Simulation summary

HSE06+D3 predicts that ordered Bi₂Se₁.₅Te₁.₅ (No. 160) (+2.4% uniaxial strain parallel to [11-20]) has a cell volume per atom of 32 Å^3/atom.
DD-RSH-CAM gives POI₃ (No. 31) (+0.5% uniaxial strain parallel to [001]) (remark: doubtful: the differences between the cells may be largely numerical noise or rounding) a calculated energy band gap of 4.4 eV.
PET-OMAD-S+D3(BJ) (machine-learned potential) gives MgTe (R-3m) a Hill-averaged shear modulus GH of 12.09 GPa, a VRH Young's modulus of 31.66 GPa, an elastic constant C11 of 59.14 GPa, an elastic constant C12 of 33.95 GPa, an elastic constant C13 of 9.94 GPa and an elastic constant C33 of 38.44 GPa.
SevenNet-l3i5 (machine-learned potential) predicts that GaTaF₃ (No. 221) (remark: doubtful: the cell is unstable against strain in DFT) has an elastic constant C11 of 178.2 GPa, an elastic constant C12 of 43.84 GPa and an elastic constant C44 of -13.14 GPa.
DFT-r2SCAN gives InTi₄N₂S (No. 187) an electronic density of states near the Fermi level (within about 0.2 eV) of 0.533 states/eV per atom.
DFT-HSE06 gives ordered Ge₀.₆Sn₀.₄Se₀.₂Te₀.₈ (No. 44) a calculated smallest direct gap of 0.351 eV.
r²SCAN+rVV10 gives Hf3CoO (Cmcm) a calculated energy band gap of 0.0 eV.
r²SCAN+D3(BJ) predicts that C₄Cl₃CoO₄Si (No. 146) has an average electron effective mass of 6.62 m₀.
PET-OMat-S (machine-learned potential) gives Al₃Pd₂Sc (No. 191) an E_f of -0.8 eV/atom.
DFT-PBEsol gives ordered PbS₀.₂₅Se₀.₂₅Te₀.₅ (No. 74) ([010], [001] shear strain component = +1.5%) a calculated energy band gap of 0.3 eV.
DFT-r2SCAN predicts that Ag3InSnBi (R3) (+1.5% shear strain between [0001] and [1-100]) (remark: doubtful: the cells may differ in a second way, such as a distortion that only some of them made, so their differences needn't come from the stated change) has an average distance from each atom to its closest neighbor of 2.932 Å, a shortest In–neighbor distance in the first coordination shell of 3.041 Å and a d_max from In to its first coordination shell of 3.604 Å.
HISS predicts that MnPdCa (No. 74) (remark: not the ground state) has a calculated energy band gap of 0.0 eV.
DFT-r2SCAN gives Mo₈Nb₂Ta (No. 12) (biaxially strained by +2% in the (001) plane, cell otherwise fixed) an average distance from each atom to its closest neighbor of 2.740 Å, a shortest Nb–neighbor distance in the first coordination shell of 2.780 Å and a d_max from Nb to its first coordination shell of 3.235 Å.
DFT-PBEsol predicts that CrRbTeO₆ (No. 149) (remark: doubtful) has an average electron effective mass of 4.52 m₀.
DFT-PBEsol gives Au₃Pt₃Mn₂ (No. 47) a calculated energy band gap of 0.0 eV.
PET-MAD-S 1.6 (machine-learned potential) predicts that AgAu₂Y₃Cd₂Mg (No. 40) has a K0 of 70 GPa.
revTPSS gives PbTa2O6 (P4/mmm) a cell volume per atom of 14 Å^3/atom.
DFT-r2SCAN gives AgI₃ (No. 166) (P = 4.5 GPa) a dilatation ΔV/V of -14.90 %.
MACE-MPA-0 (machine-learned potential) gives InPS₂ (No. 166) a lowest q = 0 optical phonon frequency ν_opt (minus sign if imaginary) of -231.0 cm⁻¹.
HSE06+BSE gives C2MgN2Se2 (P21/c) (at 1.5 GPa) an EB of the lowest-lying direct exciton of 0.726 eV and a RI at 589 nm (incl. excitons) of 2.234.
DFT-r2SCAN gives Ta2Ru (C2/m) (+2.4% uniaxial strain along [100]) a cell volume per atom of 17 Å^3/atom.
DFT-r2SCAN predicts that C6H6BFO2 (P21/c) has an average electron effective mass of 2.95 m₀.
HISS+SOC predicts that AsTe (No. 225) (+1% uniaxial strain parallel to [001]) has a cell volume per atom of 25 Å^3/atom.
DFT-r2SCAN predicts that Sc3FeSn (Pm-3m) has a D_calc of 4.714 g/cm^3, an average distance from each atom to its closest neighbor of 2.586 Å, a unit-cell edge length a of 4.777 Å and an average of the 2 shortest interatomic distances from the Sc site of 2.388 Å.